[optB88-vdW//r2SCAN+rVV10] a-SiO₂ slab with 4.1 surface OH per nm², reaction O-H* + Mo(C6H6)2 → O-Mo(C6H6)(C6H6·H)* at a full inhibitor layer of acetic acid (bound by AcOH + OH* → C2H3O2* + H2O; 3.4 per nm²), less one molecule per cell,, 1.45 nm² cell (remark: not checked against measurements; a structure isn't fully relaxed; an unconfirmed saddle; one patch of a glass that a learned potential made; the slab has a lower form): transition-state energy relative to the separated reactants = 0.81 eV, transition-state destabilization by the inhibitor (positive if raised), inhibited minus uninhibited surface at their respective best sites = 1.23 eV